| Formula | System | Method | Remark | Result |
|---|---|---|---|---|
| clean rutile SnO<sub>2</sub>(110) surface | surface Sn atom (bonded to 5 O, and to O of the adsorbate; 1.4 Å below the adsorbate-free surface's top heavy atom) beside the adsorbed product of the step MoO2Cl2 → MoO2Cl* + Cl*, coverage 0.78 per nm² | HSE06 ΔSCF on r2SCAN+rVV10 geometries | its lab check passed, but had no case like this; the product may have lower forms | Sn 3d5/2 binding energy shift relative to the substrate peak 0.46 eV |
| gaseous tris(dimethylamido)(methyl)tin (SnMe(NMe2)3) | Sn atom (bonded to 3 N and C), isolated molecule | PBEsol ΔSCF on r2SCAN+rVV10 geometries | - | core-level Sn 3d5/2 binding-energy shift (relative to Sn bonded to 4 C in gaseous SnMe4) 0.16 eV |
| gaseous tetramethoxotin (Sn(OMe)4) | Sn atom (bonded to 4 O), isolated molecule | HSE06 ΔSCF on r2SCAN+rVV10 geometries | - | core-level Sn 3d5/2 binding-energy shift (relative to Sn bonded to 4 C in gaseous SnMe4) 1.73 eV |
| α-cristobalite SiO<sub>2</sub>(101) slab with single (Q3) silanols at a coverage of 4.9 nm⁻² | Sn atom (in Cl3H2HfO3Sn; bonded to 3 O, and to 2 O of the surface) of the adsorbed product of the step Sn-O-H* + HfCl4 → Sn-O-HfCl3* + HCl (earlier: SnCl4 binds at O-H and loses Cl as HCl, then H2O replaces the grafted group's Cl with OH, releasing HCl (three times)), coverage 0.61 per nm² | HSE06 ΔSCF on r2SCAN+rVV10 geometries | not checked against measurements; the product may have lower forms | E<sub>B</sub>(Sn 3d5/2) − E<sub>B</sub>(Sn 3d5/2 of Sn bonded to 4 Cl in gas-phase SnCl<sub>4</sub>) -1.09 eV |
| pristine RuAl(110) | Sn atom (in Cl2Sn; bonded to 2 Cl, and to Ru of the surface) of reacted SnCl4 (split into Cl2Sn (on Ru) and 2 × Cl (on Al and Ru)), coverage 1.00 per nm² | r2SCAN ΔSCF on r2SCAN+rVV10 geometries | not checked against measurements; other products may be lower | Sn 3d5/2 BE shift from Sn with 4 bonded Cl neighbors in SnCl<sub>4</sub> vapor (WF of the adsorbate-free surface added) -4.66 eV; initial-state Sn 3d5/2 binding energy shift (vs. Sn bound to 4 Cl in gaseous SnCl<sub>4</sub>, work function of the adsorbate-free surface added) -1.59 eV; final-state (FS) term of the Sn 3d5/2 CLS (ref. Sn bound to 4 Cl in SnCl<sub>4</sub> gas, adsorbate-free surface WF added) -3.07 eV |
| amorphous Si3N4 with 4.3 NH2 and 4.3 NH per nm² | Sn atom (bonded to 4 N, and to N of the surface) of intact adsorbed Sn(NMe2)4, coverage 0.86 per nm² | HSE06 ΔSCF on r2SCAN+rVV10 geometries | not checked against measurements; one small patch, and a learned potential made the glass; the surface is metastable, as it has a lower form; partly dissociated, with a bond stretched by over 18%; a bond of the surface opens; less sure, as electrons probably drifted into a level that the hole pulls down | core-level Sn 3d5/2 binding-energy shift (relative to Sn bonded to 4 N in gaseous Sn(NMe2)4) -0.42 eV |
| clean Rh(111) | Sn atom (in C6H18N3Sn; bonded to 3 N, and to Rh of the surface) of reacted Sn(NMe2)4 (split into C6H18N3Sn (on Rh) and C2H6N (on Rh)), coverage 1.01 per nm² | PBEsol ΔSCF on r2SCAN+rVV10 geometries | not checked against measurements; other products may be lower | core-level Sn 3d5/2 binding-energy shift (relative to Sn bonded to 4 N in gaseous Sn(NMe2)4, after adding the adsorbate-free surface's work function) -0.54 eV |
| O(2×1)/Mo(110) with threefold-hollow adsorption at θ_O = 0.5 | Sn atom (bonded to 4 N, and to 2 O of the surface) of intact adsorbed Sn(NMe2)4, coverage 0.89 per nm² | r2SCAN ΔSCF on r2SCAN+rVV10 geometries | not checked against measurements | core-level Sn 3d5/2 binding-energy shift (relative to Sn bonded to 4 N in gaseous Sn(NMe2)4, after adding the adsorbate-free surface's work function) -0.19 eV; initial-state part of the Sn 3d5/2 shift (relative to Sn bonded to 4 N in gaseous Sn(NMe2)4, after adding the adsorbate-free surface's work function) 1.67 eV; final-state (screening) part of the Sn 3d5/2 shift (relative to Sn bonded to 4 N in gaseous Sn(NMe2)4, after adding the adsorbate-free surface's work function) -1.86 eV |
| Ru(0001), with a quarter layer of O in hcp hollows (2×2) | Sn atom (bonded to 4 N, and to 2 Ru of the surface) of intact adsorbed Sn(NMe2)4, coverage 0.99 per nm² | PBEsol ΔSCF on r2SCAN+rVV10 geometries | not checked against measurements; at best metastable, as a reacted form is lower; a bond of the surface opens | core-level Sn 3d5/2 binding-energy shift (relative to Sn bonded to 4 N in gaseous Sn(NMe2)4, after adding the adsorbate-free surface's work function) -1.03 eV |
| Si(100)-(2×1), with one OH and one H on each dimer, and every OH on the same side of the row | Sn atom (in C6H19N3Sn; bonded to 3 N, and to Si of the surface) of reacted Sn(NMe2)4 (split into C6H19N3Sn (with H from the slab, on Si) and C2H6N (on Si)), coverage 0.85 per nm² | HSE06 ΔSCF on r2SCAN+rVV10 geometries | not checked against measurements; other products may be lower | core-level Sn 3d5/2 binding-energy shift (relative to Sn bonded to 4 N in gaseous Sn(NMe2)4) -0.37 eV |
| gaseous bis(bis(trimethylsilyl)amido)tin (Sn(hmds)2) | Sn atom (bonded to 2 N), isolated molecule | PBEsol ΔSCF on r2SCAN+rVV10 geometries | - | core-level Sn 3d5/2 binding-energy shift (relative to Sn bonded to 4 C in gaseous SnMe4) 0.41 eV |
| gaseous tetraethyltin (SnEt4) | Sn atom (bonded to 4 C), isolated molecule | RPBE ΔSCF on r2SCAN+rVV10 geometries | - | core-level Sn 3d5/2 binding-energy shift (relative to Sn bonded to 4 C in gaseous SnMe4) -0.46 eV |